Simulation summary

Compound; Symmetry; Case; Method; Remark; Result
SiBiTe₃; #162; -; rVV10; doubtful; electron effective mass m* 0.10 m_0
Ba2Cu3O5; Cmmm; (100) surface, 7.9 Å film; DFT (PBEsol); -; density of states within about 0.2 eV of the Fermi energy 0.775 states/eV per atom
(10-11) Cu₂Hf surface; #191; 20.1-Å-thick slab; HSEsol; doubtful: it includes the strain energy of another functional's geometry; E_surf 1.9 J/m^2
CsNaPtAs2; Cmcm; -; PET-OMat-S+D3(BJ) (machine-learned potential); "doubtful: it relaxed to a cell whose proportions differ from the given one's by over 8%; without LO-TO splitting"; ω_max(Γ) 271 1/cm
(110) Ag₃Au₂Pd₂ surface; #12; 3.7-Å-thick slab; EAM (force field); -; E_surf 1.5 J/m^2
(11-20) Bi₂SrLi₄ surface; #166; 9.5-Å-thick slab; HSE06 hybrid DFT; -; electron affinity χ 2.8 eV
Re₂SSe₃; #2; atomically thin sheet, 2L; MS0; -; ionisation energy 5.4 eV
Ga₂AuPt₂; #127; -; MS-B86bl; -; density of states within about 0.2 eV of the Fermi energy 0.236 states/eV per atom
(11-20) YCaS₂ surface; #194; 3.9-Å-thick slab; r2SCAN meta-GGA; -; work function φ 2.8 eV
IrLaSiP; #129; neutral vacancy on the P sublattice (VP), 32 atoms per supercell, pure elements as reference; DFT-LDA; doubtful: it includes the strain energy of another functional's geometry; formation energy 1.9 eV
(001) Al₂MnGe surface; #63; 3.9-Å-thick slab; DFT (PBEsol); -; work function φ 3.8 eV
PtScMg; #189; -; HSE03; -; density of states within about 0.2 eV of the Fermi energy 0.605 states/eV per atom